Task: estimate the r2SCAN+rVV10 with HSE06 band edges result for P6/mmm MgB2(0001) on P-6m2 InSe(0001) (remark: this method failed a lab check: a barrier's change between two metals on one substrate).
Answer: n-SBH 0.841 eV and p-SBH 0.260 eV

Q: What does r2SCAN+rVV10 give for an AgInTe₂(110)/CsHgF₃(110) junction?
A: The work per unit area to separate the interface into two free surfaces is 0.968 J m⁻², the shortest film–substrate distance is 2.07 Å and the interface dipole Δ is -0.210 eV.

Q: What does r2SCAN+rVV10 give for a Ta(110)/LaMg(110) junction?
A: The work per unit area to separate the interface into two free surfaces is 2.69 J m⁻², the shortest film–substrate distance is 2.90 Å and the contact potential difference V_CPD is 1.64 eV.

Q: What does r2SCAN+rVV10 give for Ag(111)/Ga₂O₃(010) (β-gallia structure) (remark: this method failed a lab check: a work of adhesion's change between two substrates)?
A: The reversible work per unit area to separate the interface into two free surfaces is 1.19 J m⁻², the effective work of adhesion min(W_sep, 2γ_metal) is 1.19 J m⁻² and the angle of contact is 92.4 deg.

Q: What does r2SCAN+rVV10 give for Sc5GeTe4 (R-3m)?
A: The total magnetic moment per atom is 0.00 Bohr magnetons per atom.

Task: estimate the r2SCAN+rVV10 result for Pnma LaFeO3(110) on P63mc BeO(0001)A.
Answer: work per unit area to separate the interface into two free surfaces 2.31 J m⁻², shortest film–substrate distance 1.51 Å and interface dipole Δ 0.625 eV

Task: estimate the r2SCAN+rVV10 with HSE06 band edges result for PtSe2 on PbI2 (remark: this method failed a lab check: barrier for holes).
Answer: VBM of PbI₂ relative to PtSe₂ -0.975 eV

Q: What does r2SCAN+rVV10 give for a Sr₃SnO(100)/GeSe(001) junction?
A: The shortest film–substrate distance is 1.93 Å and the interface dipole Δ is -1.71 eV.

Task: estimate the r2SCAN+rVV10 with HSE06 band edges result for a cubic ZrO₂(110)/YNiBi(110) junction.
Answer: VBM of ZrO₂ relative to YNiBi -4.42 eV and CBM of ZrO₂ relative to YNiBi 0.358 eV

Q: What does r2SCAN+rVV10 give for an YPt₃(111)/LaMg(111) junction?
A: The work per unit area to separate the interface into two free surfaces is 3.44 J m⁻², the shortest film–substrate distance is 2.63 Å and the contact potential difference V_CPD is 0.851 eV.

Q: What does r2SCAN+rVV10 give for an AgAlSe₂(103)/AgInSe₂(103) junction?
A: The work per unit area to separate the interface into two free surfaces is 1.31 J m⁻², the shortest film–substrate distance is 2.39 Å and the interface dipole Δ is 0.507 eV.

Task: estimate the r2SCAN+rVV10 with HSE06 band edges result for a KCuO₂(110)/ZrS₂(0001) junction.
Answer: VBM of KCuO₂ relative to ZrS₂ 0.182 eV and CBM of KCuO₂ relative to ZrS₂ 1.45 eV

Q: What does r2SCAN+rVV10 with HSE06 band edges give for Ir(111) on a rhombohedral MoS₂(0001) substrate (remark: this method failed a lab check: a barrier's change between two metals on one substrate)?
A: The n-SBH is 0.626 eV and the p-SBH is 0.784 eV.

Q: What does HSE06 + SOC give for the GaSb/In₀.₆₈₇₅Al₀.₃₁₂₅As interface, pseudomorphic on GaSb(001)?
A: The CBM of In₀.₆₈₇₅Al₀.₃₁₂₅As relative to GaSb is -0.494 eV, the VBM of GaSb relative to In₀.₆₈₇₅Al₀.₃₁₂₅As is 0.609 eV, the calculated band gap E_g of GaSb is 0.589 eV and the calculated band gap E_g of In₀.₆₈₇₅Al₀.₃₁₂₅As is 0.704 eV.

Q: What does r2SCAN+rVV10 with HSE06 band edges give for R-3m RbHoO2(0001) on Pn-3m Cu2O(111) (remark: 4f levels left out)?
A: The VBM of RbHoO₂ relative to Cu₂O is 0.738 eV and the CBM of RbHoO₂ relative to Cu₂O is 3.85 eV.

Task: estimate the r2SCAN+rVV10 result for an YZn(110)/SrCO₃(101) junction.
Answer: shortest film–substrate distance 2.44 Å and interface dipole Δ 2.04 eV

Task: estimate the r2SCAN+rVV10 with HSE06 band edges result for a Ca₃VN₃(100)/TaON(100) junction.
Answer: VBM of Ca₃VN₃ relative to TaON 2.07 eV and CBM of Ca₃VN₃ relative to TaON 0.899 eV

Task: estimate the r2SCAN+rVV10 with HSE06 band edges result for Fd-3m CoAl2O4(100) on P4mm BaTiO3(100).
Answer: VBM of CoAl₂O₄ relative to BaTiO₃ -0.545 eV and CBM of CoAl₂O₄ relative to BaTiO₃ 1.26 eV

Q: What does r2SCAN+rVV10 give for a K₂O(111)/MgSe(100) junction?
A: The work per unit area to separate the interface into two free surfaces is 0.270 J m⁻², the shortest film–substrate distance is 3.31 Å and the interface dipole Δ is -0.917 eV.

Task: estimate the r2SCAN+rVV10 result for a W₅Si₃(110)/Bi₂Al₄O₉(010) junction (remark: this method failed a lab check: work of separation).
Answer: work per unit area to separate the interface into two free surfaces 1.52 J m⁻²

Q: What does r2SCAN+rVV10 with HSE06 band edges give for F-43m BeSe(110) on R-3c Al2O3(01-12)?
A: The VBM of BeSe relative to Al₂O₃ is 3.21 eV and the CBM of BeSe relative to Al₂O₃ is -1.65 eV.

Task: estimate the r2SCAN+rVV10 result for a CoGa(110)/BaTe(100) junction.
Answer: shortest film–substrate distance 2.77 Å and interface dipole Δ 1.94 eV

Task: estimate the r2SCAN+rVV10 result for a Pt₃Si(111̄)/LiGa(111) junction.
Answer: work per unit area to separate the interface into two free surfaces 2.87 J m⁻², shortest film–substrate distance 2.42 Å and contact potential difference V_CPD 2.08 eV

Task: estimate the DFT-r2SCAN result for the Sc-Ir compound Sc₁₁Ir₄ (#225).
Answer: E_f -0.75 eV atom⁻¹

Task: estimate the r2SCAN+rVV10 result for a HoTe(100)/NdSb(100) junction, coincidence cell 2.
Answer: work per unit area to separate the interface into two free surfaces 1.58 J m⁻², shortest film–substrate distance 3.01 Å and contact potential difference V_CPD -1.05 eV

Task: estimate the r2SCAN+rVV10 result for an As₂Se₃(010)/Li₃TaO₄(001) junction.
Answer: work per unit area to separate the interface into two free surfaces 0.397 J m⁻², shortest film–substrate distance 2.79 Å and interface dipole Δ -0.0506 eV

Q: What does r2SCAN+rVV10 give for a ZnO(112̄0)/SnO(001) junction?
A: The work per unit area to separate the interface into two free surfaces is 0.759 J m⁻², the shortest film–substrate distance is 2.74 Å and the interface dipole Δ is 1.16 eV.

Task: estimate the DFT-r2SCAN result for La2Au2Ge3 (Cmcm).
Answer: E_f -0.78 eV atom⁻¹

Q: What does r2SCAN with HSE06 band edges give for TaSi₂/InAlAs₂(110) (remark: this method failed a lab check: a barrier's change between two contacts on one III–V crystal; this method failed a lab check: a barrier's change between two nitrides or other such compounds on Si or Ge)?
A: The n-SBH is 0.442 eV and the p-SBH is 0.918 eV.

Task: estimate the HSE06 + SOC result for In0.125Al0.875As0.875P0.125/In0.8125Al0.1875As0.125P0.875 on InP(001).
Answer: CBM of In₀.₈₁₂₅Al₀.₁₈₇₅As₀.₁₂₅P₀.₈₇₅ relative to In₀.₁₂₅Al₀.₈₇₅As₀.₈₇₅P₀.₁₂₅ -0.152 eV, VBM of In₀.₁₂₅Al₀.₈₇₅As₀.₈₇₅P₀.₁₂₅ relative to In₀.₈₁₂₅Al₀.₁₈₇₅As₀.₁₂₅P₀.₈₇₅ 0.105 eV, calculated band gap E_g of In₀.₁₂₅Al₀.₈₇₅As₀.₈₇₅P₀.₁₂₅ 1.62 eV and calculated band gap E_g of In₀.₈₁₂₅Al₀.₁₈₇₅As₀.₁₂₅P₀.₈₇₅ 1.57 eV

Task: estimate the DFT-r2SCAN result for ThSi2 (P6/mmm).
Answer: shear elastic modulus 51 GPa and Young's modulus E 133 GPa

Task: estimate the r2SCAN+rVV10 result for R-3 TiNb3O6(10-11) on Fm-3m AgCl(110).
Answer: work per unit area to separate the interface into two free surfaces 0.816 J m⁻², shortest film–substrate distance 2.29 Å and interface dipole Δ -1.06 eV